DFT results

With r2SCAN+SOC + Boltzmann transport with a constant mean free path, we obtain for IrGe (Pnma) (r2SCAN structure, axes b < a < c) (remark: not checked against measurements) a three-axis average of the transverse orbital MR at a field-mean free path product of 100 T nm of 1.4 %, a three-axis average of the transverse orbital MR at a field-mean free path product of 1000 T nm of 37 %, a longitudinal orbital magnetoresistance Δρ/ρ at Bℓ = 100 T nm, averaged over three axes of 0.46 % and a longitudinal orbital magnetoresistance Δρ/ρ at Bℓ = 1000 T nm, averaged over three axes of 14 %.

With r2SCAN + Boltzmann transport with a constant mean free path, we obtain for YNiGa2 (Cmcm) (r2SCAN structure, axes a < c < b) (remark: not checked against measurements) a three-axis average of the transverse orbital MR at a field-mean free path product of 100 T nm of 0.99 %, a three-axis average of the transverse orbital MR at a field-mean free path product of 1000 T nm of 24 %, a longitudinal orbital magnetoresistance Δρ/ρ at Bℓ = 100 T nm, averaged over three axes of 0.24 % and a longitudinal orbital magnetoresistance Δρ/ρ at Bℓ = 1000 T nm, averaged over three axes of 6.7 %.

Calculations on TaRhGe (Pnma) (r2SCAN structure, axes b < a < c) with HSE06 + Boltzmann transport with a constant mean free path (remark: not checked against measurements) yield a three-axis average of the transverse orbital MR at a field-mean free path product of 100 T nm of 3.3 %, a three-axis average of the transverse orbital MR at a field-mean free path product of 1000 T nm of 140 %, a longitudinal orbital magnetoresistance Δρ/ρ at Bℓ = 100 T nm, averaged over three axes of 1.1 % and a longitudinal orbital magnetoresistance Δρ/ρ at Bℓ = 1000 T nm, averaged over three axes of 23 %.

Calculations on GeNb3S6 (P63/mcm) (r2SCAN structure) with LAK + Boltzmann transport with a constant mean free path (remark: not checked against measurements) yield a three-axis average of the transverse orbital MR at a field-mean free path product of 100 T nm of 1.9 %, a three-axis average of the transverse orbital MR at a field-mean free path product of 1000 T nm of 48 %, a longitudinal orbital magnetoresistance Δρ/ρ at Bℓ = 100 T nm, averaged over three axes of 0.17 % and a longitudinal orbital magnetoresistance Δρ/ρ at Bℓ = 1000 T nm, averaged over three axes of 1.0 %.